First-principles data

With DFT-PBEsol, we obtain for Hg6SnS3Te4 in Cm (remark: doubtful: a label or description may not fit the structure that was computed) an average distance from the Hg site to its first coordination shell of 2.632 angstrom.